At the RPBE + harmonic transition-state theory on rescaled r2SCAN geometries and vibrations level, diffusion of interstitial iodine in Cu (copper) (space group Fm$\bar{3}$m, no. 225) (at rest I takes a site of Cu and pushes that atom out, under 1 bar each of HI and H2, as if the solution stayed dilute and no compound formed) (remark: not checked against measurements; the small cell strains the interstitial, raising its energy; the small cell strains the saddle, raising its energy) shows a log10 P (permeability in atoms/m/s, T = 100 °C) of -71.5, a log10 P (permeability in atoms/m/s, T = 400 °C) of -31.8 and a log10 P (permeability in atoms/m/s, T = 800 °C) of -13.3.